Within r2SCAN meta-GGA, tetragonal YGe₂TaO₈ [I-4m2] is found to have a Bader volume averaged over Y sites of 11.2 Å^3, a Bader volume averaged over Ge sites of 8.0 Å^3, a Bader volume averaged over Ta sites of 8.9 Å^3 and a Bader volume averaged over O sites of 13.3 Å^3.
Within r2SCAN meta-GGA, tetragonal Ta₃Mo₂Pd [P4/mmm] is found to have a Bader volume averaged over Ta sites of 15.3 Å^3, a Bader volume averaged over Mo sites of 17.5 Å^3 and a Bader volume averaged over Pd sites of 19.2 Å^3.
HfTiIr2Sb2 [Pm] was studied in r2SCAN meta-GGA, where its Bader volume averaged over Hf sites equals 14.0 Å^3, its Bader volume averaged over Ti sites equals 10.9 Å^3, its Bader volume averaged over Ir sites equals 24.8 Å^3 and its Bader volume averaged over Sb sites equals 22.9 Å^3.
orthorhombic Y₃ScPd₂ [Immm] was studied in r2SCAN meta-GGA, where its Bader volume averaged over Y sites equals 20.1 Å^3, its Bader volume averaged over Sc sites equals 15.0 Å^3 and its Bader volume averaged over Pd sites equals 36.4 Å^3.
tetragonal CaMg₉Ag₂ [I4₁/amd] was studied in r2SCAN meta-GGA, where its Bader volume averaged over Ca sites equals 18.5 Å^3, its Bader volume averaged over Mg sites equals 14.4 Å^3 and its Bader volume averaged over Ag sites equals 58.2 Å^3.
tetragonal Cs₂CaAt₂Cl₂ [I4/mmm] was studied in r2SCAN+rVV10, where its Bader volume averaged over Cs sites equals 38.8 Å^3, its Bader volume averaged over Ca sites equals 13.7 Å^3, its Bader volume averaged over At sites equals 63.2 Å^3 and its Bader volume averaged over Cl sites equals 33.3 Å^3.
Within r2SCAN meta-GGA, hexagonal ScNi₂Sn [P6₃/mmc] is found to have a Bader volume averaged over Sc sites of 10.7 Å^3, a Bader volume averaged over Ni sites of 14.8 Å^3 and a Bader volume averaged over Sn sites of 21.4 Å^3.
Within r2SCAN+rVV10, NaTlAu2Te2 [P-3m1] is found to have a Bader volume averaged over Na sites of 9.8 Å^3, a Bader volume averaged over Tl sites of 29.5 Å^3, a Bader volume averaged over Au sites of 28.9 Å^3 and a Bader volume averaged over Te sites of 33.9 Å^3.
Nb4WSi3 [I4/mcm] was studied in r2SCAN meta-GGA, where its Bader volume averaged over Nb sites equals 14.5 Å^3, its Bader volume averaged over W sites equals 16.7 Å^3 and its Bader volume averaged over Si sites equals 16.8 Å^3.
BaZn2SnBi [P4/nmm] was studied in r2SCAN+rVV10, where its Bader volume averaged over Ba sites equals 28.1 Å^3, its Bader volume averaged over Zn sites equals 19.6 Å^3, its Bader volume averaged over Sn sites equals 31.8 Å^3 and its Bader volume averaged over Bi sites equals 33.6 Å^3.
Mg2Pt9Zn [P4/mmm] was studied in r2SCAN meta-GGA, where its Bader volume averaged over Mg sites equals 4.9 Å^3, its Bader volume averaged over Pt sites equals 17.9 Å^3 and its Bader volume averaged over Zn sites equals 9.7 Å^3.
monoclinic Ag₅SnSe₅ [C2/m] was studied in r2SCAN meta-GGA, where its Bader volume averaged over Ag sites equals 21.5 Å^3, its Bader volume averaged over Sn sites equals 17.7 Å^3 and its Bader volume averaged over Se sites equals 24.8 Å^3.